First-principles data

Crystal; Space group; System; Functional; Result; measured
orthorhombic SnAg3; -; -; r²SCAN; "volumetric mass density 9.746 g cm⁻³; mean NN distance 2.955 Å; mean bond length at the Sn site for 12-fold coordination 2.993 Å"; density = 9.93 g/cm³ (Cu3Ti type (oP8))
Pt2SnS2Se4; No. 12; neutral Sn_Pt defect, 27-atom simulation cell; vdW-DF-cx; "computed largest spacing between adjacent energy levels near the Fermi level 0.597 eV; computed ε(lowest unoccupied) − ε(highest occupied) 0.597 eV"; -
RuSc6Ge2(10-10) slab; No. 189; 18.7 Å thick film; r²SCAN; work function φ 3.0 eV; -
In2AgMnSe4; No. 121; -; GGA-PBEsol; "density of states N(E) averaged over approximately EF ± 0.4 eV 0.317 states/eV per atom; spin polarisation in the vicinity of the Fermi level -51.92 %; largest atomic spin magnetic moment 3.922 μ_B"; -